{"compound": "tetragonal Mg₂ScSn", "space_group": "#123", "system": "external pressure of 4 GPa", "method": "BEEF-vdW", "remark": "without LO-TO splitting", "highest-frequency Γ mode without LO–TO splitting [cm^-1]": 291}
{"compound": "tetragonal CaTiPd₂", "space_group": "#123", "method": "MACE-MPA-0 (machine-learned potential)", "remark": "without LO-TO splitting", "highest-frequency Γ mode without LO–TO splitting [cm^-1]": 205}